- BaAg2SbSi (I4mm): PET-OMat-S (machine-learned potential) lowest optical phonon at the zone centre (negative if imaginary) 37.22 cm⁻¹
- Y4Sc3 (I4/mmm): GGA-PBEsol (remark: without LO-TO splitting) highest zone-center phonon 185 cm-1